Computed values

compound; symmetry; functional; remark; formation energy per atom [eV/atom]
CaCdSn2O6; R3; WC; doubtful: it includes the strain energy of another functional's geometry; -1.92
LaZrFe4Si4; C2/m; SevenNet-0 (machine-learned potential); -; -0.66
GaAlPSb; P3m1; MACE-MPA-0 (machine-learned potential); -; -0.29
Sn4AlInN2; P-6m2; DFT (LDA); -; 0.25